First-principles data

Crystal  Space group  Case  Theory  ⁶⁹Ga quadrupole coupling constant [MHz]  Spin-up minus spin-down electron count in the atom's Voronoi cell [electrons]
wurtzite GaN  P63mc  Ir on Ga's site, charge -1, spin 3/2, about C3v symmetry, nucleus: Ga with 4 N at 1.95 Å, 5.25 Å from the atom with the most spin  PBEsol on HSE06 geometries  -0.78  0.004